According to HSE06, a CdZnO2(110) slab (Cmc21) (slab thickness = 9.1 Å) (remark: doubtful: the cells may differ in a second way, such as a distortion that only some of them made, so their differences needn't come from the stated change) has a calculated bandgap of 1.81 eV. At the HISS level, a ZrAg5(110) slab (C2/m) (slab thickness = 11.0 Å) (remark: doubtful: it includes the strain energy of another functional's geometry) shows a surface energy per unit area of 1.28 J/m2. At the r²SCAN+rVV10 level, Pt substituting for Cu in CoAu2CuSn4 (P2/m) (1 in 4) shows a density of states N(E) averaged over approximately EF ± 0.4 eV of 0.443 states/eV per atom. At the r2SCAN level, WSi2C3 (I-4m2) shows an E_f of 0.20 eV per atom. At the SevenNet-0 (machine-learned potential) level, a neutral La-on-Mg antisite in MgLa7 (Fm-3m) (32-atom cell, Mg-rich) shows a defect formation energy of 0.04 eV. At the LDA level, a ScSe2(001) slab (C2/m) (slab thickness = 15.7 Å) shows an electron affinity χ of 4.75 eV. According to HISS, a (10-10)-cut slab of Rb2AgRhCl6 (thickness ≈ 12 Å, indices referred to the ordered cell, K substituted for the outermost Rb) has an ionization potential of 6.68 eV. According to PBE0-1/3, a neutral tellurium vacancy (V_Te) (site 5 of 6) in HgZnTe2 (P1) (24-atom host supercell) has a calculated maximum gap around the Fermi energy of 2.460 eV and a calculated ε(lowest unoccupied) − ε(highest occupied) of 2.460 eV. At the HSE06 level, a Ni7Al(100) slab (I4/mmm) (slab thickness = 7.0 Å) (remark: doubtful: the cells may be in different spin or electronic states, so their differences needn't come from the stated change) shows a density of states N(E) averaged over approximately EF ± 0.2 eV of 0.247 states/eV per atom, a spin polarization around the Fermi energy of 2.34 % and a largest atomic spin magnetic moment of 0.931 μ_B. At the HISS level, SrCu2B2O6 (I4/mcm) (remark: not the ground state) shows a calculated ε(lowest unoccupied) − ε(highest occupied) of 4.394 eV and a largest atomic spin magnetic moment of 0.763 μ_B. At the r²SCAN+SOC level, an In2HfCl2Br4(110) slab (C2/m) (slab thickness = 11.7 Å) (remark: doubtful: it includes the strain energy of another functional's geometry) shows a surface energy per unit area of 0.04 J/m2. At the LDA+U level, an atomically thin sheet of VPtSe4 (remark: doubtful) shows an ionization potential of 5.42 eV.